CdHgSSe (R3m) by PBE -> lattice constant a 4.313 Å, lattice constant c 21.15 Å, density 6.201 g/cm³, mean distance to the nearest neighbour 2.619 Å, mean distance from Hg to its 4 nearest neighbours 2.660 Å